AlO3Ti (R-3, no. 148), with the lattice vectors of TiRuO3 by r²SCAN => total magnetic moment per atom 0.20 Bohr magnetons per atom
As2Co2O7 (C2/m, no. 12), under 15 GPa pressure by LDA+U => total magnetic moment per atom 0.55 Bohr magnetons per atom